DFT results

Calculations on interstitial B at the (103)[010] symmetric tilt grain boundary in C11b WSi2 (one solute atom per 1.00 nm²) with r2SCAN meta-GGA (remark: not checked against measurements) yield a free-surface segregation energy from an interstitial site in bulk WSi2 (negative if bound) (solute at its most stable site on either fracture surface) of -3.18 eV.